Simulation summary

[r²SCAN] Sc2GeO2 (I4/mmm): length of lattice vector a = 3.538 Å, cell parameter along the c axis = 12.74 Å, mass density = 4.051 g/cm³, mean nearest-neighbour (NN) spacing = 2.302 Å, average nearest-neighbor distance around Ge (CN = 20) = 3.482 Å
[r²SCAN] Ga3AlP3As (Pmm2): length of lattice vector a = 3.894 Å, lattice constant b = 3.895 Å, cell parameter along the c axis = 22.05 Å
[PBEsol] α″-Fe8N: length of lattice vector a = 5.573 Å, cell parameter along the c axis = 6.152 Å, mass density = 8.007 g/cm³, mean nearest-neighbour (NN) spacing = 2.012 Å, mean nearest-neighbour (NN) separation for iron = 2.037 Å [experiment: a = 5.72, c = 6.292 Å (α'', tetragonal, constrained precipitates in α-Fe matrix), density 7.5 g/cm³ (x-ray density)]
[r²SCAN] TaRhCuGa (F-43m): length of lattice vector a = 6.124 Å, mass density = 12.07 g/cm³, mean nearest-neighbour (NN) spacing = 2.652 Å, separation of the closest pair of atoms = 2.652 Å
[r²SCAN] ScTi2Co3 intermetallic (P4/mmm), gold replacing cobalt (13-fold site), substituted fraction x = 1/12: length of lattice vector a = 3.053 Å, cell parameter along the c axis = 9.298 Å, average bond length at the dopant site (13 nearest neighbors) = 2.860 Å, relative change in volume per atom = 2.774 %
[r²SCAN] Ag2Cu2TiS4 (silver copper titanium sulfide) (I-42m): length of lattice vector a = 5.528 Å, cell parameter along the c axis = 11.69 Å
[r²SCAN] BaAu12 intermetallic (C2/m), cadmium replacing gold (site 2 of 3), substituted fraction x = 1/24: length of lattice vector a = 11.13 Å, lattice constant b = 9.509 Å, cell parameter along the c axis = 5.693 Å, average bond length at the dopant site (14 nearest neighbors) = 3.148 Å, relative change in volume per atom = 0.477 %
[r²SCAN+D3(BJ)] W2Se3Te (P2/m): length of lattice vector a = 5.799 Å, lattice constant b = 3.355 Å, cell parameter along the c axis = 13.43 Å, mass density = 9.304 g/cm³, mean nearest-neighbour (NN) spacing = 2.558 Å, ∠(a, c) of the conventional cell = 90.99 degrees
[r²SCAN] Sr2Cu4GeP3 (P-4m2), antimony replacing phosphorus (4-fold site), substituted fraction x = 1/12: length of lattice vector a = 4.160 Å, cell parameter along the c axis = 10.06 Å, average bond length at the dopant site (4 nearest neighbors) = 2.637 Å, relative change in volume per atom = 1.940 %
[r²SCAN] AgCuF6 (silver copper fluoride) (R-3): length of lattice vector a = 5.026 Å, cell parameter along the c axis = 13.68 Å, mass density = 4.749 g/cm³, mean nearest-neighbour (NN) spacing = 1.899 Å, separation of the closest pair of atoms = 1.877 Å
[r²SCAN] Hf2Zr3Rh3 intermetallic (Immm): length of lattice vector a = 3.401 Å, lattice constant b = 4.729 Å, cell parameter along the c axis = 18.54 Å, mass density = 10.46 g/cm³, mean nearest-neighbour (NN) spacing = 2.787 Å, separation of the closest pair of atoms = 2.779 Å
[r²SCAN] Ni2AuSe3 (nickel gold selenide) (P-3m1): length of lattice vector a = 7.023 Å, cell parameter along the c axis = 5.036 Å